Simulation summary

Si₀.₅Ge₀.₅(100) with Si–OH and Ge–H on every dimer, alternating sides along the dimer row, Cl atom (in Cl3Ti; bonded to Ti; accepting an H bond from O; one of 3 alike) of the adsorbed product of the step O-H* + TiCl4 → O-TiCl3* + HCl, coverage 0.82 per nm²
functional: r2SCAN ΔSCF on r2SCAN+rVV10 geometries
remark: not checked against measurements; one random arrangement of the alloy; the product may have lower forms
initial-state contribution to the chlorine 2p3/2 chemical shift from chlorine bonded to titanium in TiCl₄ vapour: -0.65 eV

(0001) face of wurtzite-structure ZnO after hydroxylation, carrying 5.6 OH bridges per nm², Cl atom (bonded to Cl) of intact adsorbed Cl2, coverage 0.92 per nm²
functional: r2SCAN ΔSCF on r2SCAN+rVV10 geometries
remark: not checked against measurements; the slab has an unscreened polarization field; partly dissociated, with a bond stretched by over 18%; at best metastable, as a reacted form is lower; a bond of the surface opens
ΔBE_initial(Cl 2p3/2) vs Cl bonded to Cl in gas-phase Cl₂: -3.18 eV